Simulation summary

| crystal | case | method | remark | standard free energy change ΔG° at 25 °C [kJ/mol] |
|---|---|---|---|---|
| aqueous conversion of [Zn(H2PO4)2(H2O)3] (trigonal bipyramidal, singlet, ligand bound by 2 phosphoryl O, protonated at phosphoryl O ×4) to [Zn(H2PO4)2(H2O)4] (octahedral, singlet, ligand bound by 2 phosphoryl O, protonated at phosphoryl O ×4) | balanced by liquid water; ligand, in any protonation state: phosphate | ωB97M-V/SMD//B3LYP-D4 with 12 explicit outer waters and a learned potential's vibrations | not checked against measurements; unsure by about 10 kJ/mol | 11.0 |